Simulation summary

Compound	Symmetry	Method	Result
VPd5	Cmmm	r2SCAN meta-GGA	avg. Bader vol. (V) 9.9 Å³; avg. Bader vol. (Pd) 15.6 Å³
NaV2Se3S	Pm	r2SCAN meta-GGA	volume per atom 22.3 Å^3/atom
AgS2IO8	C2/m, no. 12	r2SCAN+rVV10	Ag 4d orbital occupancy per atom 9.9; band center ε_4d − E_VBM of occupied Ag states -1.08 eV; S 3p orbital occupancy per atom 1.2; band center ε_3p − E_VBM of occupied S states -7.36 eV; I 5p orbital occupancy per atom 3.3; band center ε_5p − E_VBM of occupied I states -4.09 eV
Y3PtAg2In3	P-62m, no. 189	r2SCAN meta-GGA	bare Drude plasma energy 3.59 eV; smallest eigenvalue of the unscreened plasma frequency tensor 2.60 eV; lowest bulk plasmon energy 12.45 eV; negative of the ratio of the real to the imaginary part of the permittivity at 633 nm 0.09; solar absorptance αs (opaque) 45 %; VLT (10 nm film) 28 %